Simulation summary

rhombohedral yttrium bismuth oxide YBiO$_{3}$ (R3c, No. 161), Mg in an interstitial position / the study of a defect (r2SCAN, against HSE06's band edges) / defect formation energy E$_{f}$ (E$_{F}$ at midgap, most favorable chemical potentials) 3.00 eV / interstitial formation energy at mid-gap (elemental reference) -0.74 eV
tungstenite (tungsten(IV) sulfide) (P6$_{3}$/mmc, No. 194), Zr replacing W / the study of a defect (r2SCAN+rVV10, against HSE06's band edges) / defect formation energy E$_{f}$ (E$_{F}$ at midgap, most favorable chemical potentials) 1.14 eV
monoclinic potassium tin selenide K$_{2}$SnSe$_{2}$ (P2$_{1}$/c, No. 14), As replacing Se / the study of a defect (r2SCAN+rVV10, against HSE06's band edges, with one trapped carrier's self-interaction removed) / defect formation energy E$_{f}$ (E$_{F}$ at midgap, most favorable chemical potentials) 0.41 eV
orthorhombic Cu$_{3}$PSe$_{2}$S$_{2}$ (Pmn2$_{1}$, No. 31), As replacing Se / the study of a defect (r2SCAN, against HSE06's band edges) / defect formation energy E$_{f}$ (E$_{F}$ at midgap, most favorable chemical potentials) 0.67 eV
tetragonal strontium hafnium oxide, Y replacing Hf / the study of a defect (r2SCAN, against HSE06's band edges, with one trapped carrier's self-interaction removed) / defect formation energy E$_{f}$ (E$_{F}$ at midgap, most favorable chemical potentials) -0.09 eV
tetragonal magnesium mercury cadmium selenide MgHg$_{2}$Cd$_{2}$Se$_{5}$ (I$\bar{4}$m2, No. 119), N in an interstitial position / the study of a defect (r2SCAN+rVV10, against HSE06's band edges) / defect formation energy E$_{f}$ (E$_{F}$ at midgap, most favorable chemical potentials) 3.95 eV / interstitial formation energy at mid-gap (elemental reference) 2.92 eV
triclinic Sb$_{8}$Se$_{9}$S$_{3}$ (P$\bar{1}$, No. 2), vanadium replacing Sb / the study of a defect (r2SCAN+rVV10, against HSE06's band edges) / defect formation energy E$_{f}$ (E$_{F}$ at midgap, most favorable chemical potentials) 1.30 eV
Ga8SbAs7 (F-43m), interstitial Li / the study of a defect (r2SCAN, against HSE06's band edges) / defect formation energy E$_{f}$ (E$_{F}$ at midgap, most favorable chemical potentials) 0.43 eV / interstitial formation energy at mid-gap (elemental reference) -0.44 eV
Mg2GeSiN4 (Pmn21), interstitial Al / the study of a defect (r2SCAN, against HSE06's band edges) / defect formation energy E$_{f}$ (E$_{F}$ at midgap, most favorable chemical potentials) 6.07 eV / interstitial formation energy at mid-gap (elemental reference) 3.85 eV
orthorhombic calcium zirconium oxide Ca$_{2}$ZrO$_{4}$ (Pbam, No. 55), F in an interstitial position / the study of a defect (r2SCAN, against HSE06's band edges) / defect formation energy E$_{f}$ (E$_{F}$ at midgap, most favorable chemical potentials) 0.40 eV / interstitial formation energy at mid-gap (elemental reference) -3.28 eV
trigonal bismuth magnesium oxide Bi$_{2}$Mg$_{4}$O$_{9}$ (P$\bar{3}$c1, No. 165), Mg self-interstitial / the study of a defect (r2SCAN, against HSE06's band edges) / defect formation energy E$_{f}$ (E$_{F}$ at midgap, most favorable chemical potentials) 0.44 eV / interstitial formation energy at mid-gap (elemental reference) -5.39 eV
orthorhombic rubidium erbium zinc selenide RbErZnSe$_{3}$ (Cmcm, No. 63), Ge replacing Se / the study of a defect (r2SCAN+rVV10, against HSE06's band edges, with one trapped carrier's self-interaction removed) / defect formation energy E$_{f}$ (E$_{F}$ at midgap, most favorable chemical potentials) 2.21 eV
monoclinic HfZrO$_{4}$ (hafnium zirconate) (P2$_{1}$/c, No. 14), Rh replacing Zr / the study of a defect (r2SCAN, against HSE06's band edges) / defect formation energy E$_{f}$ (E$_{F}$ at midgap, most favorable chemical potentials) 0.23 eV
tetragonal magnesium zinc tin arsenide MgZnSn$_{2}$As$_{4}$ (I$\bar{4}$, No. 82), Ag replacing Zn / the study of a defect (r2SCAN+rVV10, against HSE06's band edges) / defect formation energy E$_{f}$ (E$_{F}$ at midgap, most favorable chemical potentials) 0.69 eV
orthorhombic inverse perovskite Ca$_{3}$GeO (Pnma, No. 62), Ru replacing Ca / the study of a defect (r2SCAN, against HSE06's band edges) / defect formation energy E$_{f}$ (E$_{F}$ at midgap, most favorable chemical potentials) 3.16 eV
ErVO4 (I41/a), interstitial C / the study of a defect (r2SCAN, against HSE06's band edges) / defect formation energy E$_{f}$ (E$_{F}$ at midgap, most favorable chemical potentials) 1.98 eV / interstitial formation energy at mid-gap (elemental reference) 1.98 eV
rhombohedral lanthanum titanium oxide La$_{4}$Ti$_{3}$O$_{12}$ (R$\bar{3}$, No. 148), Co in an interstitial position / the study of a defect (r2SCAN, against HSE06's band edges) / defect formation energy E$_{f}$ (E$_{F}$ at midgap, most favorable chemical potentials) -0.33 eV / interstitial formation energy at mid-gap (elemental reference) -0.33 eV
MoO2(NO3)2 (P21/c), C on N's site / the study of a defect (r2SCAN+rVV10, against HSE06's band edges) / defect formation energy E$_{f}$ (E$_{F}$ at midgap, most favorable chemical potentials) 1.66 eV
monoclinic Bi$_{4}$SeS$_{5}$ (C2/m, No. 12), Ag in an interstitial position / the study of a defect (r2SCAN+rVV10, against HSE06's band edges) / defect formation energy E$_{f}$ (E$_{F}$ at midgap, most favorable chemical potentials) -0.80 eV / interstitial formation energy at mid-gap (elemental reference) -0.80 eV
2H-indium(II) selenide (P6$_{3}$/mmc, No. 194), Se self-interstitial / the study of a defect (r2SCAN+rVV10, against HSE06's band edges) / defect formation energy E$_{f}$ (E$_{F}$ at midgap, most favorable chemical potentials) 0.79 eV / interstitial formation energy at mid-gap (elemental reference) 0.06 eV
rhombohedral Sc$_{2}$O$_{3}$ (scandium sesquioxide) (R$\bar{3}$c, No. 167), Ni in an interstitial position / the study of a defect (r2SCAN, against HSE06's band edges) / defect formation energy E$_{f}$ (E$_{F}$ at midgap, most favorable chemical potentials) 1.93 eV / interstitial formation energy at mid-gap (elemental reference) 1.93 eV
monoclinic strontium tungsten oxide Sr$_{3}$W$_{2}$O$_{9}$ (C2/c, No. 15), Mg in an interstitial position / the study of a defect (r2SCAN, against HSE06's band edges, with one trapped carrier's self-interaction removed) / defect formation energy E$_{f}$ (E$_{F}$ at midgap, most favorable chemical potentials) 0.09 eV / interstitial formation energy at mid-gap (elemental reference) -2.69 eV
rhombohedral gallium telluride Ga$_{7}$Te$_{10}$ (R32, No. 155), Nb replacing Te / the study of a defect (r2SCAN+rVV10, against HSE06's band edges) / defect formation energy E$_{f}$ (E$_{F}$ at midgap, most favorable chemical potentials) 4.00 eV
CaGeO3 perovskite (Pnma), interstitial Co / the study of a defect (r2SCAN, against HSE06's band edges) / defect formation energy E$_{f}$ (E$_{F}$ at midgap, most favorable chemical potentials) 2.75 eV / interstitial formation energy at mid-gap (elemental reference) 2.75 eV
tetragonal PbS$_{2}$ (lead disulfide) (I4/mcm, No. 140), Cu in an interstitial position / the study of a defect (r2SCAN, against HSE06's band edges) / defect formation energy E$_{f}$ (E$_{F}$ at midgap, most favorable chemical potentials) 1.41 eV / interstitial formation energy at mid-gap (elemental reference) 0.84 eV
triclinic NbSe$_{2}$Br$_{2}$ (P$\bar{1}$, No. 2), Zr replacing Nb / the study of a defect (r2SCAN+rVV10, against HSE06's band edges) / defect formation energy E$_{f}$ (E$_{F}$ at midgap, most favorable chemical potentials) 0.50 eV
orthorhombic CdZn$_{4}$Te$_{4}$Se (Imm2, No. 44), Ti replacing Zn / the study of a defect (r2SCAN+rVV10, against HSE06's band edges) / defect formation energy E$_{f}$ (E$_{F}$ at midgap, most favorable chemical potentials) 1.34 eV / mid-gap defect formation energy minimised over sites and allowed chemical potentials 1.34 eV
tetragonal Mg$_{2}$SeS (P$\bar{4}$m2, No. 115), O in an interstitial position / the study of a defect (r2SCAN, against HSE06's band edges, with one trapped carrier's self-interaction removed) / defect formation energy E$_{f}$ (E$_{F}$ at midgap, most favorable chemical potentials) 1.95 eV / interstitial formation energy at mid-gap (elemental reference) -1.09 eV
chalcopyrite CdSnSb$_{2}$, Mg in an interstitial position / the study of a defect (r2SCAN+rVV10, against HSE06's band edges) / defect formation energy E$_{f}$ (E$_{F}$ at midgap, most favorable chemical potentials) 0.95 eV / interstitial formation energy at mid-gap (elemental reference) 0.16 eV
BiSb3Te6 (R-3m), interstitial Li / the study of a defect (r2SCAN+rVV10, against HSE06's band edges) / defect formation energy E$_{f}$ (E$_{F}$ at midgap, most favorable chemical potentials) 0.49 eV / interstitial formation energy at mid-gap (elemental reference) -1.16 eV
tetragonal magnesium cadmium telluride MgCdTe$_{2}$ (P$\bar{4}$m2, No. 115), P replacing Te / the study of a defect (r2SCAN+rVV10, against HSE06's band edges, with one trapped carrier's self-interaction removed) / defect formation energy E$_{f}$ (E$_{F}$ at midgap, most favorable chemical potentials) 0.68 eV
orthorhombic indium tin oxide In$_{2}$SnO$_{5}$ (Pnma, No. 62), Ni in an interstitial position / the study of a defect (r2SCAN, against HSE06's band edges, with one trapped carrier's self-interaction removed) / defect formation energy E$_{f}$ (E$_{F}$ at midgap, most favorable chemical potentials) -1.29 eV / interstitial formation energy at mid-gap (elemental reference) -1.29 eV